lead metastannate/Sr₀.₅Ca₀.₅Hf₀.₇₅Sn₀.₂₅O₃, coherently strained to (001)-oriented SrSnO₃
functional: a dielectric-dependent hybrid + spin-orbit coupling
remark: this method failed a lab check: barrier for electrons
conduction band discontinuity ΔE_c (positive if higher in Sr₀.₅Ca₀.₅Hf₀.₇₅Sn₀.₂₅O₃): 2.480 eV

In₀.₂₅Ga₀.₇₅As₀.₆₈₇₅P₀.₃₁₂₅/gallium arsenide, coherently strained to (001)-oriented GaAs
functional: HSE06 + spin-orbit coupling
conduction band discontinuity ΔE_c (positive if higher in GaAs): 0.065 eV
valence band discontinuity ΔE_v (positive if higher in In₀.₂₅Ga₀.₇₅As₀.₆₈₇₅P₀.₃₁₂₅): -0.069 eV
calculated E_g(In₀.₂₅Ga₀.₇₅As₀.₆₈₇₅P₀.₃₁₂₅): 1.308 eV
calculated E_g(GaAs): 1.304 eV

InAs₁₋ₓSbₓ (x = 0.9375)/In₀.₇₅Al₀.₀₆₂₅Ga₀.₁₈₇₅Sb, coherently strained to (110)-oriented InAs₀.₀₆₂₅Sb₀.₉₃₇₅
functional: HSE06 + spin-orbit coupling
remark: a layer has next to no gap
conduction band discontinuity ΔE_c (positive if higher in In₀.₇₅Al₀.₀₆₂₅Ga₀.₁₈₇₅Sb): 0.066 eV
valence band discontinuity ΔE_v (positive if higher in InAs₀.₀₆₂₅Sb₀.₉₃₇₅): -0.033 eV
calculated E_g(InAs₀.₀₆₂₅Sb₀.₉₃₇₅): 0.004 eV
calculated E_g(In₀.₇₅Al₀.₀₆₂₅Ga₀.₁₈₇₅Sb): 0.038 eV

AlAs₁₋ₓPₓ (x = 0.8125)/gallium phosphide, coherently strained to (001)-oriented GaP
functional: HSE06 + spin-orbit coupling
conduction band discontinuity ΔE_c (positive if higher in GaP): 0.617 eV
valence band discontinuity ΔE_v (positive if higher in AlAs₀.₁₈₇₅P₀.₈₁₂₅): -0.428 eV
calculated E_g(AlAs₀.₁₈₇₅P₀.₈₁₂₅): 2.029 eV
calculated E_g(GaP): 2.218 eV

β-Al0.75Ga1.25O3/β-Al0.5Ga1.5O3 on β-AlGaO3(001)
functional: a dielectric-dependent hybrid + spin-orbit coupling
conduction band discontinuity ΔE_c (positive if higher in β-Al₀.₅Ga₁.₅O₃): -0.241 eV
calculated E_g(β-Al₀.₇₅Ga₁.₂₅O₃): 5.994 eV
calculated E_g(β-Al₀.₅Ga₁.₅O₃): 5.659 eV

potassium niobate/Ba₀.₅Pb₀.₅Sn₀.₂₅Ti₀.₇₅O₃, coherently strained to (001)-oriented La₀.₅Y₀.₅ScO₃
functional: a dielectric-dependent hybrid + spin-orbit coupling
remark: this method failed a lab check: barrier for electrons
conduction band discontinuity ΔE_c (positive if higher in Ba₀.₅Pb₀.₅Sn₀.₂₅Ti₀.₇₅O₃): 0.387 eV

PbHfₓGe₁₋ₓO₃ (x = 0.5)/potassium niobate, coherently strained to (001)-oriented KNbO₃
functional: a dielectric-dependent hybrid + spin-orbit coupling
remark: this method failed a lab check: barrier for electrons
conduction band discontinuity ΔE_c (positive if higher in KNbO₃): -1.117 eV

InAs₁₋ₓPₓ (x = 0.4375)/InₓGa₁₋ₓAs (x = 0.9375), coherently strained to (001)-oriented GaAs₀.₀₆₂₅Sb₀.₉₃₇₅
functional: HSE06 + spin-orbit coupling
conduction band discontinuity ΔE_c (positive if higher in In₀.₉₃₇₅Ga₀.₀₆₂₅As): -0.206 eV
valence band discontinuity ΔE_v (positive if higher in InAs₀.₅₆₂₅P₀.₄₃₇₅): -0.123 eV
calculated E_g(InAs₀.₅₆₂₅P₀.₄₃₇₅): 0.616 eV
calculated E_g(In₀.₉₃₇₅Ga₀.₀₆₂₅As): 0.286 eV

InAs₁₋ₓSbₓ (x = 0.4375)/Zn₀.₅₆₂₅Cd₀.₄₃₇₅S₀.₀₆₂₅Te₀.₉₃₇₅, coherently strained to (110)-oriented InAs₀.₅₆₂₅Sb₀.₄₃₇₅
functional: HSE06 + spin-orbit coupling
remark: a layer has next to no gap; this method failed a lab check: barrier for electrons
conduction band discontinuity ΔE_c (positive if higher in Zn₀.₅₆₂₅Cd₀.₄₃₇₅S₀.₀₆₂₅Te₀.₉₃₇₅): 0.950 eV

AlAs₁₋ₓSbₓ (x = 0.1875)/indium arsenide, coherently strained to (110)-oriented InP
functional: HSE06 + spin-orbit coupling
conduction band discontinuity ΔE_c (positive if higher in InAs): -0.859 eV
valence band discontinuity ΔE_v (positive if higher in AlAs₀.₈₁₂₅Sb₀.₁₈₇₅): -0.369 eV
calculated E_g(AlAs₀.₈₁₂₅Sb₀.₁₈₇₅): 1.603 eV
calculated E_g(InAs): 0.375 eV

K0.5Na0.5NbO3/LaAl0.75Sc0.25O3 on LSAT(001)
functional: a dielectric-dependent hybrid + spin-orbit coupling
remark: this method failed a lab check: barrier for electrons
conduction band discontinuity ΔE_c (positive if higher in LaAl₀.₇₅Sc₀.₂₅O₃): 2.733 eV

AlₓGa₁₋ₓSb (x = 0.125)/gallium antimonide, coherently strained to (110)-oriented InAs
functional: HSE06 + spin-orbit coupling
conduction band discontinuity ΔE_c (positive if higher in GaSb): -0.068 eV
valence band discontinuity ΔE_v (positive if higher in Al₀.₁₂₅Ga₀.₈₇₅Sb): -0.054 eV
calculated E_g(Al₀.₁₂₅Ga₀.₈₇₅Sb): 0.741 eV
calculated E_g(GaSb): 0.619 eV